Calculated properties

At the PET-OMat-S (machine-learned potential) level, galena (PbS) (Fm-3m) (-1.2% uniaxial strain along [001]) shows an energy relative to the unstrained cell of 1.570 meV/atom and a uniaxial stress, positive in tension of -1.570 GPa.